Q: What does r2SCAN give for Ni$_8$TiSc$_3$ in R3m?
A: The states at the Fermi level is 0.82 per eV per atom.

Task: estimate the r2SCAN result for Ir$_2$Rh$_3$Ba$_2$B$_4$ in Fmmm.
Answer: states at the Fermi level 0.41 per eV per atom

Q: What does r2SCAN give for Cu$_5$Ni$_5$Ca$_2$ in Pmmm?
A: The states at the Fermi level is 0.47 per eV per atom.

Task: estimate the r2SCAN result for In$_6$AgMg$_5$ in Immm.
Answer: states at the Fermi level 0.36 per eV per atom

Q: What does r2SCAN+U give for GeVO$_2$ in C2/m?
A: The states at the Fermi level is 0.13 per eV per atom.

Task: estimate the r2SCAN result for AuLaSi in P$\bar{6}$m2.
Answer: states at the Fermi level 0.72 per eV per atom

Q: What does r2SCAN+rVV10 give for La$_8$Si$_3$Sb$_3$ in C2?
A: The states at the Fermi level is 0.99 per eV per atom.

Q: What does r2SCAN give for WVNb$_2$ in Fm$\bar{3}$m?
A: The states at the Fermi level is 0.94 per eV per atom.

Task: estimate the r2SCAN result for Zn$_8$HfSc$_2$ in C2/m.
Answer: states at the Fermi level 0.43 per eV per atom

Task: estimate the r2SCAN result for Ti2Nb10InSn3 in Pmmm.
Answer: states at the Fermi level 1.31 per eV per atom

Q: What does r2SCAN give for Al$_5$Sc$_4$Ba in P4/mmm?
A: The states at the Fermi level is 0.54 per eV per atom.

Task: estimate the r2SCAN result for Ga$_2$Ag$_5$Mg$_5$ in C2/m.
Answer: states at the Fermi level 0.27 per eV per atom

Task: estimate the r2SCAN result for ZnPd$_2$Y$_3$ in P$\bar{3}$m1.
Answer: states at the Fermi level 0.59 per eV per atom

Task: estimate the r2SCAN result for Mg5RhAu2 in Pbam.
Answer: states at the Fermi level 0.28 per eV per atom

Q: What does r2SCAN+rVV10 give for La$_5$Sb$_4$S in I4/m?
A: The states at the Fermi level is 0.26 per eV per atom.

Task: estimate the r2SCAN result for Zr3Ga3Al in C2/m.
Answer: states at the Fermi level 0.44 per eV per atom